DFT results

| formula | space group | functional | result |
|---|---|---|---|
| MgZn6Al2 | Immm, no. 71 | r2SCAN | free-carrier plasma energy without interband screening 7.27 eV; minimum unscreened ħω_p over polarizations 6.84 eV; lowest plasmon excitation energy 12.86 eV; plasmonic quality factor −ε1/ε2 at 633 nm 1.2; solar absorptance of an opaque sample 18 %; visible transmittance T_vis at a film thickness of 10 nm 11 % |
| SmRhIn2 | Cmcm, no. 63 | r2SCAN | position of the reflectivity dip 570 nm; reflectivity at the dip 48 % |
| RhPd2PtSn2 | Pmc21, no. 26 | r2SCAN | g(EF) 0.23 per eV per atom |
| Sr2Al2Ge2P | C2/m, no. 12 | r2SCAN | free-carrier plasma energy without interband screening 2.83 eV; minimum unscreened ħω_p over polarizations 1.60 eV; lowest plasmon excitation energy 13.38 eV; solar absorptance of an opaque sample 58 %; visible transmittance T_vis at a film thickness of 10 nm 34 %; spectral extent of optical hyperbolicity 0.25 eV |
| CoAlF5 | C2/m, no. 12 | HSE06 | size of the largest magnetic moment inside any cobalt atomic sphere 2.62 μ_B |
| MgTiPtZn | F-43m, no. 216 | r2SCAN | average net Bader charge per Mg atom 1.60 e; average net Bader charge per Ti atom 1.41 e; average net Bader charge per Pt atom -2.46 e; average net Bader charge per Zn atom -0.55 e |
| NiIrSe6 | P-1, no. 2 | r2SCAN | minimum nickel–selenium bond distance d_min 2.30 angstrom; nearest-neighbour Se–Se distance 2.31 angstrom; minimum iridium–selenium bond distance d_min 2.47 angstrom |
| Y2Nb3Ge4 | P21/c, no. 14 | r2SCAN | number of 4p electrons per germanium atom in filled states 2.9; centre of gravity of the occupied Ge 4p states with respect to the Fermi energy -2.98 eV |
| LiTlNpF6 | P-31c, no. 163 | r2SCAN | formation energy -3.31 eV per atom |
| Ca6Pt2Ag | Immm, no. 71 | r2SCAN | average net Bader charge per Ca atom 1.16 e; average net Bader charge per Pt atom -2.47 e; average net Bader charge per Ag atom -2.00 e |
| Ca2InSnN | P4/mmm, no. 123 | r2SCAN | interband ε2 at 0.5 eV 12; interband ε2 at 0.75 eV 12; interband ε2 at 1 eV 12; interband ε2 at 1.25 eV 15; interband ε2 at 1.5 eV 19; interband ε2 at 2 eV 22 |
| PdRhTe | Pnma | r2SCAN | free-carrier plasma energy without interband screening 3.91 eV; minimum unscreened ħω_p over polarizations 3.33 eV; lowest plasmon excitation energy 16.49 eV; plasmonic quality factor −ε1/ε2 at 633 nm 0.13; solar absorptance of an opaque sample 41 %; visible transmittance T_vis at a film thickness of 10 nm 25 % |
| Ta2V3Mo3 | Immm | r2SCAN | C11 335 GPa; C12 154 GPa; C13 171 GPa; C22 287 GPa; C23 189 GPa; C33 334 GPa |
| PaP2O6F2 | P-3m1 | r2SCAN+rVV10 | mean atoms-in-molecules (AIM) basin volume for Pa 18.2 Å^3; mean atoms-in-molecules (AIM) basin volume for P 2.8 Å^3; mean atoms-in-molecules (AIM) basin volume for O 16.5 Å^3; mean atoms-in-molecules (AIM) basin volume for F 14.4 Å^3 |
| V2Ir9Pt | P4/mmm, no. 123 | r2SCAN | R(450 nm) 72 %; R(550 nm) 70 %; R(633 nm) 71 %; R(650 nm) 72 % |
| Li4CuZnGa2 | P-4m2, no. 115 | r2SCAN | visible transmittance T_vis at a film thickness of 10 nm 70 %; spectral extent of optical hyperbolicity 0.00 eV; interband ε2 averaged over 800–2500 nm 18 |